DFT results

| formula | symmetry | method | result |
|---|---|---|---|
| olivine-type Mg₂SnSe₄ | - | r2SCAN+rVV10 | electron DOS effective mass 0.85 m_0; effective density of states in the conduction band at 300 K 2e+19 cm⁻³; energy separation to the next conduction band 0.06 eV; hole eff. mass 1.6 m_0; hole density-of-states effective mass 3.6 m_0; valence band effective density of states N_v at 300 K 1.7e+20 cm⁻³ |
| C₆H₈CaO₇ | C2/m | r2SCAN+rVV10 | electron DOS effective mass 6.3 m_0; effective density of states in the conduction band at 300 K 3.9e+20 cm⁻³; energy separation to the next conduction band 0.23 eV; hole eff. mass 7.4 m_0; hole density-of-states effective mass 9.0 m_0; valence band effective density of states N_v at 300 K 6.8e+20 cm⁻³ |
| Rb₂ReO₄ | C2/m | r2SCAN meta-GGA | electron DOS effective mass 5.9 m_0; effective density of states in the conduction band at 300 K 3.6e+20 cm⁻³; energy difference from the first conduction band to the next with the same spin 0.01 eV; hole eff. mass 7.8 m_0; hole density-of-states effective mass 7.1 m_0; valence band effective density of states N_v at 300 K 4.8e+20 cm⁻³ |
| Cs₂ZrBr₄Cl₂ | C2/m | r2SCAN+rVV10 | electron DOS effective mass 4.3 m_0; effective density of states in the conduction band at 300 K 2.3e+20 cm⁻³; energy separation to the next conduction band 0.09 eV; hole eff. mass 2.5 m_0; hole density-of-states effective mass 5.7 m_0; valence band effective density of states N_v at 300 K 3.4e+20 cm⁻³ |